Simulation summary

crystal; symmetry; system; method; remark; result
GaZnBaF₇; P2₁/c, no. 14; F vacancy (V_F), reduced coordinates (0.02, 0.52, 0.73), position 4e; r2SCAN with HSE06 band edges; further charges may be stable; "zero phonon line (hole capture at charge -1) 4.91 eV; relaxation energy (hole capture at charge -1) 2.23 eV; mean phonon energy (hole capture at charge -1) 38 meV; lower bound on the Huang Rhys factor (hole capture at charge -1) 57.9; classical barrier to nonradiative capture (hole capture at charge -1) 0.81 eV; emission peak if radiative (hole capture at charge -1) 2.68 eV"
Sr2NdTaO6; P21/c; Li on Sr's site; r2SCAN with HSE06 band edges; -; "zero phonon line (electron capture at charge 0) 4.22 eV; relaxation energy (electron capture at charge 0) 1.32 eV; mean phonon energy (electron capture at charge 0) 51 meV; lower bound on the Huang Rhys factor (electron capture at charge 0) 25.8; classical barrier to nonradiative capture (electron capture at charge 0) 1.58 eV; emission peak if radiative (electron capture at charge 0) 2.90 eV"